Calculated properties

| Formula | Symmetry | Case | Method | Remark | Result |
|---|---|---|---|---|---|
| amorphous In-Ga-O with In:Ga = 1:2 | - | O atom (bonded to 3 Ga; 2.77 Å from the defect) at interstitial H (charge -1; as H on metal; nearest metals Ga at 1.6 Å, In at 2.5 Å, Ga at 2.7 Å, Ga at 2.8 Å and In at 3.5 Å) | r2SCAN meta-GGA | such values missed their lab check; a learned potential made the glass; usually not the lowest form at this charge; includes a lasting rearrangement of the glass | ¹⁷O quadrupole coupling constant (C_Q) 5.09 MHz; electric-field-gradient (EFG) asymmetry η 0.53 |
| amorphous HfO2 surface at a coverage of 6.7 OH per nm² | - | Cl atom (bonded to W, and to Hf of the surface) of intact adsorbed WCl6, coverage 0.84 per nm² | r2SCAN ΔSCF on r2SCAN+rVV10 geometries | not checked against measurements; one small patch, and a learned potential made the glass; at best metastable, as a reacted form is lower; a bond of the surface opens | Cl 2p3/2 core-level shift (CLS) from the line of Cl bound to W in gas-phase WCl6 -3.24 eV; Cl 2p3/2 BE shift, initial-state part (reference: Cl bonded to W in gas-phase WCl6) -2.29 eV; screening contribution to the Cl 2p3/2 binding energy shift with respect to Cl bound to W in gaseous WCl6 -0.95 eV |
| cubic titanium(IV) carbide (TiC) | Fm-3m | fluorine hopping between interstitial positions, at rest F takes a site of C and pushes that atom out, under 1 bar each of HF and H2, as if the solution stayed dilute and no compound formed | RPBE + harmonic transition-state theory on rescaled r2SCAN geometries and vibrations | not checked against measurements; one saddle of the network is mostly a move of host atoms, with an assumed prefactor; a lower path may have been missed | base-10 logarithm of the permeability in atoms per meter per second at 100 °C -63.1; base-10 logarithm of the permeability in atoms per meter per second at 400 °C -26.6; base-10 logarithm of the permeability in atoms per meter per second at 800 °C -9.6 |
| rs-Al0.67Sc0.33N with 8.33 cation% Ca and 8.33 cation% Hf | - | stress-free, one quasi-random Al24Sc16Hf4Ca4N48 cell | r2SCAN meta-GGA | the same calculation in r2SCAN+rVV10 missed its lab check | energy referenced to the wurtzite polymorph 90.3 meV per formula unit |
| reaction Rh(acac)(cod)* → Rh(acac)* + cod* on Rh(211) precovered with 1.1 acac per nm² | - | 1.78 nm² cell, acac: acetylacetonate, cod: 1,5-cyclooctadiene | RPBE//rev-vdW-DF2 | the barrier may be far too high, as the path may not begin at the reactant's lowest pose; close to its periodic image, so may depend on the cell's size; DFT didn't follow the whole path | transition-state energy relative to the gas-phase reactant 1.30 eV |
| alpha-quartz silicon(IV) oxide | P3_221 | germanium substituting for silicon neighboring an interstitial hydrogen atom, net spin 1 μB at charge 0 and 0 μB at charge -1 | DD-r2SCAN | it has rearranged away from the named sites; one charge is never the lowest (negative U) | mass-weighted lattice relaxation ΔQ between the 0 and -1 charge states 5.21 amu^½ Å; largest atomic displacement between the 0 and -1 charge states 0.53 Å |
| the gas-phase dissociative ionization e⁻ + SnH3(OSiMe3) → SnH3 + OSiMe3⁺ (rearranged) + 2 e⁻ | - | - | CCSD(T)//ωB97X-D3(BJ) | not checked against measurements | 0 K thermochemical threshold energy 10.19 eV |
| amorphous Ga-Zn-O with Ga:Zn = 1:2 | - | O atom (bonded to 1 Ga and 2 Zn; to 4 Zn without the defect; 2.45 Å from the defect) at interstitial H (charge -1; as a hydroxyl; nearest metals Ga at 2.4 Å, Ga at 2.5 Å, Zn at 2.8 Å, Ga at 2.8 Å and Zn at 3.3 Å) | HSE06 on r2SCAN geometries | such values missed their lab check; a learned potential made the glass; it may ionize in a larger cell; metals trap two of the electrons, and in HSE06 such forms are almost never as stable as charge +1; includes a lasting rearrangement of the glass | ¹⁷O quadrupole coupling constant (C_Q) 2.39 MHz |
| reaction MoHCp(CO)3* → MoH(cyclo[CCHCHCHCH])(CO)3* + H* on Mo(110) precovered with 9.1 CO per nm² | - | 1.75 nm² cell | optB88-vdW//rev-vdW-DF2 | the same calculation in rev-vdW-DF2 missed its lab check on clean surfaces' barriers; the barrier may be too high, as the path starts above the reactants' lowest state; a lower path, on which other bonds change too, may exist | activation energy from the adsorbed reactant 2.97 eV |
| rhombohedral BaTiO3 | R3m | Y on Ba's site, with the pure elements as reservoirs | r2SCAN with HSE06 band edges | not checked against measurements | formation energy with the Fermi level at midgap -1.61 eV; equilibrium charge state for a mid-gap Fermi level 1 e |
| gallium monoarsenide (GaAs) | - | beryllium substituting for gallium neighboring nitrogen substituting for arsenic, charge -1, C3v symmetry, atom: the defect's Be, with 1 N and 3 As as neighbours | r2SCAN meta-GGA | - | largest wavenumber from the one-atom partial Hessian (rest of the lattice frozen) 436 1/cm; single-atom vibrational frequency along the axis of intermediate stiffness with all other atoms frozen 375 1/cm; single-atom vibrational frequency in the softest direction with all other atoms frozen 375 1/cm |
| reaction Ru(MeCp)2* → Ru(MeCp)* + (MeCp)* on Ru(0001) precovered with 7.5 NH per nm² | - | 1.59 nm² cell | RPBE//rev-vdW-DF2 | the layer has a lower arrangement that the search missed; DFT didn't follow the whole path; the reactant is unbound in this method, so this means little | activation energy from the adsorbed reactant 3.07 eV |
| beta-gallium sesquioxide | C2/m | lithium substituting for gallium neighboring zirconium substituting for gallium, in its lowest form at each charge | HSE06 hybrid DFT | its two charges lie on unlike sites or axes; not checked against measurements | (0/1-) thermodynamic transition level above the valence band edge 1.19 eV; linear pressure coefficient of ε(0/-1) − E_VBM 14 meV/GPa; pressure coefficient of the energy separation from the (0/-1) level up to the CBM 32 meV/GPa |
| bare Pt(111) substrate | - | ordered monolayer of the sulfonic acid C12H26O3S (R-SO3H → RSO3* + ½ H2, R = dodecyl), 3.75 molecules per nm², 1 per cell | rev-vdW-DF2 | this kind of calculation missed its lab check; such changes were mostly too negative | work function shift relative to the uncoated surface -0.25 eV |
| MgO | Fm-3m | F on O's site next to interstitial H, charge +1, spin 1/2, about C3v symmetry, nucleus: Mg with 1 H at 1.90 Å and 5 O at 1.99 to 2.16 Å, 1.9 Å from the atom with the most spin, mean of 3 alike | HSE06 hybrid DFT | this charge is never the stable one; the isotropic part lacks core polarization | smallest-magnitude principal value of the ²⁵Mg hyperfine tensor 0.87 MHz; principal value of A(²⁵Mg) with the second-largest magnitude 1.00 MHz; ²⁵Mg HFC principal component Aii (largest in magnitude) -1.78 MHz |
| amorphous In2O3 | - | O atom (bonded to 4 In; 3.54 Å from the defect) at an O vacancy with one H 2.8 Å away (charge -1; as H on metal; the missing O was bonded to 4 In; the metals nearest to the vacant site are In at 1.8 Å, In at 2.1 Å, In at 2.1 Å, In at 2.6 Å and In at 3.7 Å) | HSE06 on r2SCAN geometries | such values missed their lab check; a learned potential made the glass; it may ionize in a larger cell; metals trap two of the electrons, and in HSE06 such forms are almost never as stable as charge +1 | ¹⁷O quadrupole coupling constant (C_Q) 2.58 MHz |